First-principles data

With DFT-r2SCAN, we obtain for a neutral vacancy on the germanium sublattice (next to 1 C) in rhombohedral Ge3C (R3m, no. 160) (28-atom simulation cell) a density of states within about 0.4 eV of the Fermi level of 0.157 states/eV per atom.

With DFT-PBEsol, we obtain for hexagonal Co3Ti3SiGe2 (P-6, no. 174) a density of states within about 0.4 eV of the Fermi level of 0.751 states/eV per atom and a largest spin moment on one atom of 0.001 μB.

With DFT-PBEsol, we obtain for phosphorus-site germanium (site 1 of 4) in triclinic Sn3PtP2 (P1, no. 1) (Ge doping level: 8.33%) a density of states within about 0.4 eV of the Fermi level of 0.222 states/eV per atom.

With rev-vdW-DF2, we obtain for monoclinic Sn2Si3C4Ge (Cm, no. 8) a density of states within about 0.4 eV of the Fermi level of 0.098 states/eV per atom.

Calculations on WMoN2 (P3m1) with DFT-r2SCAN yield a density of states within about 0.4 eV of the Fermi level of 0.377 states/eV per atom.

Calculations on niobium-site molybdenum in 211 MAX phase AlNb2C (1-in-16 replacement) with DFT-r2SCAN yield a density of states within about 0.4 eV of the Fermi level of 0.351 states/eV per atom.

With DFT-r2SCAN, we obtain for orthorhombic Ti3NbC4 (Pmmm, no. 47) a density of states within about 0.4 eV of the Fermi level of 0.225 states/eV per atom.

With DFT-r2SCAN, we obtain for monoclinic Pt2GeSi (Pm, no. 6) a density of states within about 0.4 eV of the Fermi level of 0.242 states/eV per atom.

With PBE+D3(BJ), we obtain for a neutral vacancy on the platinum sublattice in trigonal PtSTe (P3m1, no. 156) (27-atom simulation cell) a density of states within about 0.4 eV of the Fermi level of 0.359 states/eV per atom.

Calculations on Al with DFT-PBEsol (remark: doubtful) yield a density of states within about 0.4 eV of the Fermi level of 0.426 states/eV per atom.

Calculations on carbon-site aluminum in orthorhombic Ge2SiC (Pmm2, no. 25) (1-in-8 replacement) with GFN1-xTB (tight binding) yield a density of states within about 0.4 eV of the Fermi level of 0.167 states/eV per atom.

With DFT-PBE, we obtain for neutral tantalum on the molybdenum site in hexagonal MoTaN2 (P63/mmc, no. 194) (32-atom simulation cell) a density of states within about 0.4 eV of the Fermi level of 0.289 states/eV per atom.

With DFT-PBEsol, we obtain for titanium-site molybdenum (site 2 of 2) in orthorhombic Ti2LiO4 (Imm2, no. 44) (1-in-10 replacement) a density of states within about 0.4 eV of the Fermi level of 0.217 states/eV per atom, a spin polarisation near the Fermi level of 3.26 % and a net spin moment of the cell of 1.11 μB.

With LDA+SOC, we obtain for germanium-site silicon (next to 4 Sn) in trigonal SnGe2 (P3m1, no. 156) (1-in-16 replacement) a density of states within about 0.4 eV of the Fermi level of 0.089 states/eV per atom.

With DFT-PBE, we obtain for ε-Sn2Au a density of states within about 0.4 eV of the Fermi level of 0.395 states/eV per atom.

With DFT-r2SCAN, we obtain for nitrogen-site boron (next to 4 Hf and 2 Zr) in orthorhombic ZrHfN (Cmmm, no. 65) (1-in-8 replacement) a density of states within about 0.4 eV of the Fermi level of 0.444 states/eV per atom.